Calculated properties

We ran r2SCAN+U on PdTiO<sub>2</sub> [Pmma] and found that its energy of formation is -2.4 eV per atom. We ran r2SCAN+rVV10 on SiSb<sub>4</sub> [P-3m1] and found that its energy of formation is 0.1 eV per atom. We ran r²SCAN on Nb12WMn3 [Fm-3] and found that its energy of formation is 0.0 eV per atom. We ran r²SCAN on CoZn<sub>2</sub>Si [P2<sub>1</sub>] and found that its energy of formation is -0.2 eV per atom. When Co<sub>3</sub>SnSi [R-3m] is calculated with r²SCAN, the energy of formation is 0.0 eV per atom. When Ca<sub>9</sub>La<sub>2</sub>O<sub>9</sub> [I4/mmm] is calculated with r²SCAN, the energy of formation is -2.8 eV per atom. We ran r²SCAN on Zn2HfGeO6 [P21/c] and found that its energy of formation is -2.3 eV per atom. We ran r2SCAN+rVV10 on Tl<sub>3</sub>In<sub>2</sub>O<sub>5</sub>(OH)<sub>5</sub> [Pnma] and found that its energy of formation is -1.2 eV per atom. We ran r²SCAN on Y<sub>3</sub>HfPt<sub>4</sub>PbBi<sub>3</sub> [P-4m2] and found that its energy of formation is -1.1 eV per atom. When PdGeO<sub>4</sub> [Cmmm] is calculated with r²SCAN, the energy of formation is -1.1 eV per atom. When TiMo<sub>6</sub>Se<sub>8</sub> [P-1] is calculated with r²SCAN, the energy of formation is -0.7 eV per atom. When ScBe2CN [P3m1] is calculated with r²SCAN, the energy of formation is -1.0 eV per atom. We ran r²SCAN on Sc<sub>3</sub>Ge<sub>2</sub> [P6<sub>3</sub>/mmc] and found that its energy of formation is -0.9 eV per atom. We ran HSE06+D3 on CoSnF<sub>7</sub> [P2<sub>1</sub>/c] and found that its energy of formation is -2.4 eV per atom. When TcAu<sub>2</sub>Tl<sub>5</sub> [I4/mcm] is calculated with r²SCAN, the energy of formation is 0.3 eV per atom. When Ir<sub>4</sub>Si<sub>3</sub> [I4/mmm] is calculated with r²SCAN, the energy of formation is -0.3 eV per atom.